First-principles data

Task: estimate the PBEsol result for the point defect Hf_Zr (13-fold site) in Fe₂Si₄Zr₃ (C2/m) (1 out of 9).
Answer: substitutional energy 0.09 eV

Task: estimate the LDA result for the point defect Re_Ga in chalcopyrite copper thiogallate (1 out of 8) (remark: doubtful: it includes the strain energy of another functional's geometry).
Answer: substitutional energy 3.01 eV